ωB97M-V//ωB97X-D3(BJ) gives the gas-phase ligand exchange Ir(hfac)(CO)2 + AlH3 → IrH(CO)2 + AlH2(hfac) (hfac: hexafluoroacetylacetonate) (remark: not checked against measurements) a relative enthalpy ΔH of the singlet TS in step 1 of 2 at 298 K (separated reactants as zero) of -26.8 kJ mol⁻¹.
PW6B95-D3(BJ)//ωB97X-D3(BJ) predicts that the gas-phase reaction Ru(C2H5)Cp(CO)2 + cyclo[CH2SiH2CH2SiH2] → Ru(CH2SiH2CH2SiH2CH2CH3)Cp(CO)2 (second reactant: a molecular model of a carbosilane ring of two Si; surface modeled: a low-k organosilicate) (remark: not checked against measurements; part of the path wasn't followed, so the barrier may be higher) has a relative enthalpy ΔH of the singlet TS in step 2 of 2 at 298 K (separated reactants as zero) of 180.4 kJ mol⁻¹.
r2SCAN-D4//ωB97X-D3(BJ) gives the gas-phase oxidative insertion of Rh(acac) into SiH2Cl2 to give RhH(SiHCl2)(acac) (acac: acetylacetonate) (remark: the same calculation in ωB97M-V missed its lab check on activation energies; a ground state's spin is unsure) a relative enthalpy ΔH of the singlet TS in step 2 of 2 at 298 K (separated reactants as zero) of -236.9 kJ mol⁻¹.
PBE0-D3(BJ)//ωB97X-D3(BJ) predicts that the gas-phase ligand exchange Ru(EtCp)2 + Al(CH3)3 → Ru(EtCp)(CH3) + Al(EtCp)(CH3)2 (remark: not checked against measurements) has a relative enthalpy ΔH of the singlet TS in step 2 of 2 at 298 K (separated reactants as zero) of 194.7 kJ mol⁻¹.
ωB97M-V//ωB97X-D3(BJ) predicts that the gas-phase reaction Ni(allyl)Cp + BH3 → NiHCp + BH2CH2CHCH2 (remark: not checked against measurements) has a relative enthalpy ΔH of the singlet TS in step 1 of 2 at 298 K (separated reactants as zero) of 20.2 kJ mol⁻¹.
PBE0-D3(BJ)//ωB97X-D3(BJ) gives the gas-phase ligand exchange MoF6 + Al(CH3)2Cl → MoClF5 + Al(CH3)2F (remark: not checked against measurements) a relative enthalpy ΔH of the singlet TS in step 1 of 2 at 298 K (separated reactants as zero) of -6.4 kJ mol⁻¹.
PBE0-D3(BJ)//ωB97X-D3(BJ) predicts that the gas-phase protolysis Ru(EtCp)(dmpd) + HCl → Ru(EtCp)Cl + Hdmpd (Hdmpd: 2,4-dimethyl-1,3-pentadiene, dmpd: 2,4-dimethylpentadienyl) (remark: the same calculation in ωB97M-V missed its lab check on activation energies) has a relative enthalpy ΔH of the singlet TS in step 1 of 2 at 298 K (separated reactants as zero) of 8.9 kJ mol⁻¹.
PBE0-D3(BJ)//ωB97X-D3(BJ) predicts that the metathesis reaction Rh(CH2CHCH2)3 + Al(CH3)2Cl → Rh(CH2CHCH2)2Cl + Al(CH2CHCH2)(CH3)2 in the gas phase (remark: not checked against measurements) has a relative enthalpy ΔH of the singlet TS in step 1 of 2 at 298 K (separated reactants as zero) of 12.2 kJ mol⁻¹.
PBE0-D3(BJ)//ωB97X-D3(BJ) predicts that the gas-phase ligand exchange Rh(C2H4)2Cp + Al(CH3)3 → Rh(C2H4)2(CH3) + Al(CH3)2Cp (remark: not checked against measurements) has a relative enthalpy ΔH of the singlet TS in step 2 of 2 at 298 K (separated reactants as zero) of 69.5 kJ mol⁻¹.
CCSD(T)//ωB97X-D3(BJ) (ωB97X-V for some structures) predicts that the metathesis reaction WF6 + BH3 → WHF5 + BH2F in the gas phase (remark: not checked against measurements; its basis overbinds saddles with such heavy atoms, so the barrier is probably too low) has a relative enthalpy ΔH of the singlet TS in step 2 of 2 at 298 K (separated reactants as zero) of 18.4 kJ mol⁻¹.
PBE0-D3(BJ)//ωB97X-D3(BJ) gives the metathesis reaction AlF3 + Zn(C2H5)2 → Al(C2H5)F2 + Zn(C2H5)F in the gas phase (remark: not checked against measurements; the saddle lies below the separated products; part of the path wasn't followed, so the barrier may be higher) a 298 K enthalpy of the transition structure on the singlet PES relative to infinitely separated reactants of -92.6 kJ mol⁻¹.
PW6B95-D3(BJ)//ωB97X-D3(BJ) gives the gas-phase oxidative addition Rh(MeCp) + Si2H6 → Rh(MeCp)(SiH3)2 (remark: the same calculation in ωB97M-V missed its lab check on activation energies) a TS enthalpy at 298 K vs. separated reactants (triplet path, step 2 of 2) of -144.7 kJ mol⁻¹.